At the DFT-r2SCAN level, an H atom (neighbours In at 1.78 Å (which has 3 O); nearest O at 2.73 and 2.77 Å) at an O vacancy with one H 2.6 Å away (charge 0; as H on metal; the missing O was bonded to 4 In; the metals nearest to the vacant site are In at 2.1 Å, In at 2.2 Å, In at 2.6 Å, In at 2.7 Å and Ga at 3.6 Å) in amorphous InGaZnO4 of low density (5.53 g/cm³) (remark: a learned potential made the glass; this form is never the stable one in HSE06) shows a net s spin on the atom (in its PAW sphere) of 0.018 electrons.